DFT (PBE) predicts that SOD-magnesia has a relative energy (rocksalt phase = 0) of 132.3 meV atom⁻¹.